Computed values

formula  space group  system  functional  result
BaGa$_{2}$Ge$_{2}$O$_{8}$  P2$_{1}$/c  T = 600 K  DFT (r2SCAN)  lattice thermal conductivity along the a axis 1.4 W m-1 K-1; lattice thermal conductivity along [010] 1.3 W m-1 K-1; κ$_{L}$ along c 1.4 W m-1 K-1
ZnCoF$_{6}$  R$\bar{3}$  T = 300 K  r2SCAN+U  κ$_{lat}$ 5.6 W m-1 K-1; lattice contribution to thermal conductivity in the isotopically pure limit 5.6 W m-1 K-1; lattice thermal conductivity of a polycrystal with 100 nm grains 4.2 W m-1 K-1; thermal diffusivity of the lattice 1.9 mm²/s; heat capacity at constant volume (C$_{v}$) 2.98 MJ/(m³ K); mode-heat-capacity-weighted average anharmonic linewidth as a percentage of frequency 3.0